Calculated properties

With r²SCAN, we obtain for Fe31Si12 (space group P321) a 3d-projected local density of states at the Fermi level per eV per iron atom of 0.72 and a 3p-projected local density of states at the Fermi level per eV per silicon atom of 0.25. Calculations on Rb2LiGdF6 (space group Fm-3m) with r²SCAN yield an electric field gradient Vzz at Rb of 0.00 ×10²¹ V/m², an electric field gradient Vzz at Li of 0.00 ×10²¹ V/m², an electric field gradient Vzz at Gd of 0.00 ×10²¹ V/m², an electric field gradient Vzz at F of 1.06 ×10²¹ V/m² and an EFG asymmetry parameter η at the F site of 0.00. With r²SCAN, we obtain for YPdCuSn2 (space group I-4m2) a plasma energy of 5.46 eV, a vF,rms of 8.40 ×10⁵ m/s, a ρ·λ of 14.4 ×10⁻¹⁶ Ω m², a min. plasma freq. of 4.80 eV, a maximum plasma frequency of 6.57 eV and a product of bulk resistivity and mean free path (ρ0λ) along the optimal axis of 9.91 ×10⁻¹⁶ Ω m². Calculations on La2SeS (space group P4/mmm) with r²SCAN+rVV10 yield an imaginary dielectric function ε2 (interband only) at 0.5 eV of 8.7, an imaginary dielectric function ε2 (interband only) at 0.75 eV of 4.7, an imaginary dielectric function ε2 (interband only) at 1 eV of 2.8, an imaginary dielectric function ε2 (interband only) at 1.25 eV of 2.0, an imaginary dielectric function ε2 (interband only) at 1.5 eV of 2.0 and an imaginary dielectric function ε2 (interband only) at 2 eV of 1.8. Calculations on Hg2Mn3O8 (space group C2/m) with r²SCAN+U yield a VB1–VB2 splitting in the spin channel of the VBM of 0.04 eV. Calculations on Rb3La3NpS8 (space group R-3m) with r²SCAN+rVV10 yield a number of electrons in occupied 5f states per Np atom of 3.9, a DOS-weighted average of E − E_VBM over occupied Np 5f states of -0.80 eV, a number of electrons in occupied 3p states per S atom of 4.8 and a DOS-weighted average of E − E_VBM over occupied S 3p states of -1.87 eV. With r²SCAN, we obtain for ZrMnAs (space group P-62m) a 4d-projected local density of states at the Fermi level per eV per zirconium atom of 0.70, a 3d-projected local density of states at the Fermi level per eV per manganese atom of 0.60, a 4s-projected local density of states at the Fermi level per eV per arsenic atom of 0.008 and a 4p-projected local density of states at the Fermi level per eV per arsenic atom of 0.071. Calculations on SbSe (space group C2/m) with r²SCAN+rVV10 yield an imaginary dielectric function ε2 (interband only) at 3 eV of 19 and an imaginary dielectric function ε2 (interband only) at 5 eV of 7.9.